First-principles data

## V2S3 in R-3c, at 4 GPa
PET-MAD-S 1.6 (machine-learned potential) results
volume: 15.1 Å³/atom

## Y2Ag3 intermetallic in I4/mmm
LDA results
volume: 20.5 Å³/atom